Calculated properties

| Compound | Space group | Case | Theory | Substitution energy [eV] |
|---|---|---|---|---|
| Sn4S5Se3 | R3m | Nb substituting for Sn (next to 3 S and 3 Se), 1 in 8 | MACE-MPA-0 (machine-learned potential) | -1.30 |